{"compound": "AlB2-type ScB₂", "method": "PBE", "N(E) within ~0.4 eV of EF [states/eV per atom]": 0.300, "intraband plasma frequency ωp (isotropic average) [eV]": 5.533, "bare in-plane plasma frequency ωp,ab [eV]": 5.644, "Drude ħω_p (c-axis component) [eV]": 5.305, "direction-averaged ρλ [10⁻¹⁶ Ω m²]": 10.01, "ρλ figure of merit for basal-plane transport [10⁻¹⁶ Ω m²]": 9.500}
{"compound": "ordered Hf₀.₂₅Zr₀.₇₅C", "space_group": "No. 221", "method": "r2SCAN", "length of lattice vector a [angstrom]": 4.694}
{"compound": "NaNO3", "space_group": "C2/c", "system": "Si substituting for N, 1 in 6", "method": "PBEsol", "length of lattice vector a [angstrom]": 8.977, "unit cell dimension b [angstrom]": 5.174, "c-axis lattice parameter [angstrom]": 6.263, "⟨d⟩ from the doped site to its 3 NNs [angstrom]": 1.575, "relative change in volume per atom [%]": 3.198}
{"compound": "BaSrPI", "space_group": "R3m", "system": "(11-20) surface, 4.6 Å film", "method": "PBEsol", "surface energy per unit area [J m-2]": 0.51}
{"compound": "ordered Zr₀.₅Ti₀.₅SnS₂Se₂", "system": "freestanding sheet", "method": "MS2", "remark": "doubtful: it includes the strain energy of another functional's geometry", "mixing energy relative to isostructural TiSnS₂Se₂ and ZrSnS₂Se₂ sheets [meV atom⁻¹]": 2.944}
{"compound": "CuAu-type NaBi", "system": "(1 1 0) surface plane, 9.6 Å film", "method": "PBEsol", "N(E) within ~0.2 eV of EF [states/eV per atom]": 0.439}
{"compound": "Ga₃As₂Sb", "space_group": "No. 156", "system": "(112̄0) surface plane, 8.2 Å film", "method": "PET-OMAD-S (machine-learned potential)", "surface energy per unit area [J m-2]": 0.54}
{"compound": "ordered SnSe₁.₂₅S₀.₇₅", "space_group": "No. 8", "system": "freestanding sheet, 3 layers", "method": "rVV10", "remark": "doubtful", "EA [eV]": 5.39}
{"compound": "B1 RbH", "system": "Na at the Rb position (Na_Rb), 1 in 27", "method": "r2SCAN", "remark": "doubtful", "substitution energy E_sub [eV]": 0.40}
{"compound": "HfS₃", "space_group": "No. 11", "system": "freestanding sheet, 1 layer", "method": "optB86b-vdW", "IP [eV]": 6.04}
{"compound": "ordered Zr₀.₅Ti₀.₅Cl₃", "space_group": "No. 162", "system": "Se at the Cl position (Se_Cl), 16.7% Se", "method": "LDA", "N(E) within ~0.4 eV of EF [states/eV per atom]": 0.190, "total magnetization of the cell [Bohr magnetons]": 0.000, "largest atomic spin magnetic moment [Bohr magnetons]": 0.000}
{"compound": "CaCo2As2", "space_group": "I4/mmm", "system": "Ni substituting for Co, 1 in 10", "method": "r2SCAN", "N(E) within ~0.4 eV of EF [states/eV per atom]": 0.461, "spin polarisation near the Fermi level [%]": 3.21, "total magnetization of the cell [Bohr magnetons]": 8.503, "largest atomic spin magnetic moment [Bohr magnetons]": 1.011}
{"compound": "Zr₄GeSb₇", "space_group": "No. 6", "system": "neutral Sb vacancy defect (v_Sb) (site 7 of 7), 24-atom cell, from the pure elements", "method": "PBEsol", "formation energy E_f [eV]": 1.37}
{"compound": "L11 PtCu", "method": "PBEsol", "volume [Å³ per atom]": 13.4}
{"compound": "rock-salt RbF", "space_group": "No. 225", "system": "Cs at the Rb position (Cs_Rb), 1 in 16", "method": "r2SCAN", "remark": "doubtful: it includes the strain energy of another functional's geometry", "substitution energy E_sub [eV]": 0.11}
{"compound": "Zn2NCl", "space_group": "P3m1", "system": "sheet, 1 layer", "method": "LDA", "remark": "doubtful", "IP [eV]": 4.38}
{"compound": "Be₃CdS₂Te₂", "space_group": "No. 160", "system": "(112̄0) surface plane, 7.8 Å film", "method": "PBE", "average nearest-neighbor distance [angstrom]": 2.240, "geometric slab thickness excluding atomic radii [angstrom]": 6.668, "smallest interatomic separation [angstrom]": 2.018}
{"compound": "Ni₂AuSn", "system": "(110) thin film, about 9 Å thick", "method": "PBE", "N(E) within ~0.2 eV of EF [states/eV per atom]": 0.627}
{"compound": "HfSnSe2Te2", "space_group": "P2/m", "system": "sheet, 2 layers", "method": "RPBE", "workfunction [eV]": 5.38}
{"compound": "TaVO₅", "space_group": "No. 11", "system": "(0 1 0) surface plane, 5.6 Å film", "method": "PBE", "calculated bandgap [eV]": 2.03}
{"compound": "SnSi2C3", "space_group": "Imm2", "method": "PBE", "lowest ω_opt(Γ) (< 0 if imaginary) [cm-1]": 191.7}
{"compound": "alpha-quartz GeO2", "space_group": "P3221", "system": "(0001) surface, 7.7 Å film", "method": "LDA", "remark": "doubtful: it includes the strain energy of another functional's geometry", "surface energy per unit area [J m-2]": 0.79}
{"compound": "In₃AlGa₂P₃As₃", "space_group": "No. 157", "system": "neutral In-on-P antisite (In_P), 36-atom cell", "method": "PBE0", "largest atomic spin magnetic moment [Bohr magnetons]": 0.250}
{"compound": "InBr", "space_group": "No. 63", "system": "(0 1 0) surface plane, 18.1 Å film", "method": "PBEsol", "IP [eV]": 4.31}
{"compound": "ordered Mg₀.₄Cd₀.₂Zn₀.₄O", "space_group": "No. 160", "method": "HSEsol", "calculated largest spacing between adjacent energy levels near the Fermi level [eV]": 2.005, "calculated energy of the lowest unoccupied state relative to the highest occupied state [eV]": 2.005}
{"compound": "zinc-blende Si₀.₅Ge₀.₅", "space_group": "No. 216", "system": "(1 1 0) surface plane, 7.9 Å film, hydrogen-capped", "method": "PW91", "calculated direct gap Eg,dir [eV]": 1.368}
{"compound": "chalcopyrite AgInS₂", "system": "(1 1 0) surface plane, 4.2 Å film", "method": "PET-OMAD-S (machine-learned potential)", "surface energy per unit area [J m-2]": 0.34}
{"compound": "ThCr2Si2-type BaPd2As2", "space_group": "I4/mmm", "method": "SevenNet-l3i5 (machine-learned potential)", "formation energy [eV per atom]": -0.77}
{"compound": "ordered AlP₀.₂₅As₀.₅Sb₀.₂₅", "space_group": "No. 160", "method": "r2SCAN", "CBM effective mass [m_e]": 0.33}
{"compound": "ordered Mg₀.₂Cd₀.₈S₀.₂Te₀.₈", "space_group": "No. 8", "system": "(0 1 0) surface plane, 6.9 Å film", "method": "r2SCAN", "average nearest-neighbor distance [angstrom]": 2.666, "geometric slab thickness excluding atomic radii [angstrom]": 5.047, "smallest interatomic separation [angstrom]": 2.477}
{"compound": "RuCu2Al6", "space_group": "P-3m1", "system": "Pd substituting for Ru, 1 in 4", "method": "MACE-MPA-0 (machine-learned potential)", "substitution energy E_sub [eV]": -0.76}
{"compound": "Ni3Fe", "space_group": "Pmmn", "system": "(100) surface, 8.0 Å film", "method": "PBE", "N(E) within ~0.2 eV of EF [states/eV per atom]": 1.021, "spin polarisation near the Fermi level [%]": -68.36, "largest atomic spin magnetic moment [Bohr magnetons]": 2.994}